Simulation summary

Compound	System	Theory	Remark	Result
clean a-Al2O3 surface	reaction Ru(EtCp)2 → Ru(EtCp)* + EtCp* (Ru(EtCp)2 = bis(ethylcyclopentadienyl)ruthenium) at a full inhibitor layer of aniline (bound by aniline → C6H6N* + H*; 2.7 per nm²), less one molecule per cell,, in-plane cell area 1.11 nm², pressure of the gas 10 Pa	transition-state theory on HSE06-D3(BJ)//r2SCAN+rVV10	not checked against measurements; an unconfirmed saddle; crowded by its periodic images; one patch of a glass that a learned potential made; with estimated vibrations	log10 of the rate constant from the adsorbed state in s⁻¹ at 250 °C -27.0
Cu (111), bare	reaction Ru(chd)(CO)3 → Ru(chd)(CO)2* + CO* (Ru(chd)(CO)3 = tricarbonyl(1,3-cyclohexadiene)ruthenium) at a full inhibitor layer of 3-hexyne (bound by hexyne → C6H9* + ½ H2; 2.7 per nm²), in-plane cell area 1.48 nm², pressure of the gas 10 Pa	transition-state theory on optB88-vdW//r2SCAN+rVV10	not checked against measurements; with estimated vibrations	Arrhenius activation energy of the reaction from the adsorbed state at 250 °C 1.43 eV; log10 of the rate constant from the adsorbed state in s⁻¹ at 250 °C -1.3; log10 of the rate constant of the reverse reaction in s⁻¹ at 250 °C 5.2; log10 of the site-normalized forward reaction rate in s⁻¹ at 250 °C, treating the reaction as irreversible -10.0
amorphous HfO2 with 6.7 OH/nm²	reaction O-[C4H12NSi]* + Hf(OiPr)4 → O-Hf(OiPr)3* + [C4H12NSi]OiPr (Hf(OiPr)4 = tetraisopropoxohafnium) at a full inhibitor layer of bis(dimethylamino)dimethylsilane (bound by SiMe2(NMe2)2 + H* → SiC4H12N* + C2H7N; 1.7 per nm²), slab cell with a surface area of 1.19 nm²	r2SCAN+rVV10	one patch of a glass that a learned potential made	min of the two reacting Si-O distances at the TS 1.79 Å; longer of the two Si-O distances involved in the reaction at the transition state 2.32 Å; min of the two reacting Hf-O distances at the TS 2.05 Å; longer of the two Hf-O distances involved in the reaction at the transition state 2.19 Å
OH-terminated α-cristobalite SiO2(101) (single silanols, 4.9 OH/nm²)	reaction O-H* + Hf(MeCp)2Me(OMe) → O-Hf(MeCp)2(OMe)* + CH4 (Hf(MeCp)2Me(OMe) = methoxo(methyl)bis(methylcyclopentadienyl)hafnium), slab cell with a surface area of 1.63 nm²	ωB97M-V//r2SCAN+rVV10	not checked against measurements	ΔEr for non-interacting reactants going to non-interacting products -2.48 eV
wurtzite-type CoO(0001) surface with a bridging OH coverage of 5.7 nm⁻² (model of the native oxide of Co)	MoCl5 adsorbed on a full inhibitor layer of butylphosphonic acid (bound by BuPO3H2 → PC4H10O3* + H*; 2.8 per nm²), slab cell with a surface area of 1.40 nm²	transition-state theory on rev-vdW-DF2//r2SCAN+rVV10	not checked against measurements; this method nearly closes the oxide's gap; with estimated vibrations	Arrhenius activation energy for molecular desorption (400 °C) 1.60 eV; log10(k_des/s⁻¹) for molecular desorption at 250 °C 2.0; log10(k_des/s⁻¹) for molecular desorption at 400 °C 5.5; log10(k_des/s⁻¹) for molecular desorption at 550 °C 7.7
Ru (0001), bare	tris(tert-butoxy)(hydroxy)silane adsorbed on a full inhibitor layer of (dimethylamino)trimethylsilane (bound by SiMe3(NMe2) → SiC5H14N* + ½ H2; 1.9 per nm²), less one molecule per cell,, slab cell with a surface area of 1.57 nm²	r2SCAN+rVV10	not checked against measurements	adsorption energy of the intact molecule, negative when bound -1.16 eV
Mo (110), bare	reaction [C4H9O3P]H* + MoF6 → [C4H9O3P]MoF5* + HF at a full inhibitor layer of butylphosphonic acid (bound by BuPO3H2 → PC4H10O3* + ½ H2; 5.9 per nm²), less one molecule per cell,, in-plane cell area 1.54 nm², pressure of the gas 10 Pa	transition-state theory on rev-vdW-DF2//r2SCAN+rVV10	not checked against measurements; each molecule is taken to wait as the bound ion; from a constrained structure, not a true saddle; the adsorbed precursor is ionized, so this holds only at about one per cell; the reference layer relaxed to a lower form; the top may be a constrained point on the way into the layer; with estimated vibrations	base-10 logarithm of the per-site net rate in s⁻¹ at 250 °C, assuming no competing reactions -4.2; base-10 logarithm of the per-site net rate in s⁻¹ at 400 °C, assuming no competing reactions -0.6; base-10 logarithm of the per-site net rate in s⁻¹ at 550 °C, assuming no competing reactions 0.3
clean TiN(100)	tricarbonyl(trimethylenemethane)ruthenium adsorbed on a full inhibitor layer of benzaldehyde (bound by benzaldehyde → benzaldehyde*; 2.2 per nm²), slab cell with a surface area of 1.78 nm²	rev-vdW-DF2//r2SCAN+rVV10	not checked against measurements; its electronic state is in doubt	adsorption energy of the intact molecule, negative when bound -0.27 eV